DFT results

[r²SCAN+D3(BJ)] triclinic BiInTe3 in P-1, neutral bismuth-site vacancy, periodic cell with 30 atoms: mean radial shift ⟨Δr⟩ of the defect's first neighbours (negative if inward) = -0.628 angstrom, greatest distance moved by any host atom = 2.682 angstrom
[r²SCAN+SOC] Cu2HgSnTe4 in I-42m, Zn substituting for Hg, 1 in 4: ΔE_sub = -0.55 eV
[TASK] tetragonal rutile SnO2: theoretical electronic band gap = 2.71 eV; vs lab value: band gap 3.5 eV (approximate)
[vdW-DF2] (001)-oriented tetragonal Pd4Te surface in P-421c, 11.5-Å-thick slab: work function = 5.10 eV
[r2SCAN meta-GGA] (111)-oriented face-centered cubic Pd surface, 17.9-Å-thick slab: theoretical electronic band gap = 0.00 eV; vs lab value: bulk Pd (Fm-3m): band gap 0 eV (a metal, no gap)
[HSEsol] monoclinic VSnPtSe6 in Cm, 2D form, 2L (remark: doubtful: this k-mesh is coarse for a metal): work function = 5.96 eV
[r2SCAN meta-GGA] (100)-oriented tetragonal SrAg5In surface in I-4m2, 3.6-Å-thick slab: work function = 4.26 eV
[DFT (PBEsol)] (11-20)-oriented trigonal MgLa3Al2 surface in P-3m1, 8.0-Å-thick slab: work function = 3.31 eV
[HSE06 hybrid DFT] clinopyroxene NaFeGe2O6, neutral iron-site vacancy, periodic cell with 40 atoms (remark: not the ground state; doubtful): theoretical widest band gap in the vicinity of the Fermi level = 1.007 eV
[r²SCAN+rVV10] rhombohedral Na2TcI6 in R-3, 2D form, 1-layer slab: work function = 5.95 eV
[MS1] (100)-oriented tetragonal LaRh2SbAs surface in P4/nmm, 6.6-Å-thick slab: work function = 3.86 eV
[HSE06 hybrid DFT] (110)-oriented tetragonal MgZr surface in P4/nmm, 10.8-Å-thick slab (remark: doubtful: it includes the strain energy of another functional's geometry): surface energy σ = 1.43 J/m2
[DFT (PBEsol)] hexagonal CoNi2InSb in P-6m2, cadmium dopant on an indium site, 1/6 substitution: unit-cell parameter a = 4.124 angstrom, c = 5.122 angstrom, average distance from the dopant site to its 8 nearest neighbors = 2.702 angstrom, ΔV_atom/V_atom = 0.023 %
[LAK] rhombohedral Ba2Mg3Al in R-3m, neutral magnesium-on-barium antisite, 24-site supercell, all Δμ = 0 relative to the elemental phases (remark: doubtful: it includes the strain energy of another functional's geometry): formation energy E_f = 0.88 eV
[r²SCAN+rVV10] monoclinic PbMnBr4 in P2/m, 2D form, 3L: magnetic moment per atom = 0.83 μB/atom
[v2-sregTM] (110)-oriented cubic PtGaGe surface in F-43m, 10.5-Å-thick slab: work function = 4.76 eV
[HSE06 hybrid DFT] orthorhombic YSc2InN4 in Imma: theoretical widest band gap in the vicinity of the Fermi level = 1.896 eV, theoretical gap between the highest occupied and lowest unoccupied levels = 1.896 eV
[DFT (PBEsol)] LiFeN in Pmn21, (100) surface, 4.3 Å film (remark: doubtful): average nearest-neighbour interatomic distance = 1.826 angstrom, geometric slab thickness excluding atomic radii = 3.173 angstrom, shortest interatomic distance = 1.762 angstrom
[DFT (PBEsol)] (10-10)-oriented trigonal La2PdAl6 surface in P-3m1, 21.0-Å-thick slab: surface energy σ = 1.08 J/m2
[SG4] orthorhombic PbSn3Te2Se2 in Cmmm: V/N = 29.1 A^3/atom
[r2SCAN meta-GGA] hexagonal Ag2V3S6Te in P-62m, nitrogen dopant on a sulfur site (4-fold site), 16.7% N-doped: average DOS within approximately ±0.4 eV of the Fermi level = 0.491 states/eV per atom
[HSE12s] cubic ZrRhSb in F-43m: theoretical widest band gap in the vicinity of the Fermi level = 1.408 eV, theoretical gap between the highest occupied and lowest unoccupied levels = 1.408 eV
[HSEsol] monoclinic Sb5Se5S2 in C2/m: theoretical electronic band gap = 0.00 eV
[BEEF-vdW] cubic WMo3 in Pm-3n, neutral molybdenum-on-tungsten antisite, in the tungsten-rich limit, using a cell of 32 atoms (remark: doubtful: it includes the strain energy of another functional's geometry): formation energy E_f = -0.10 eV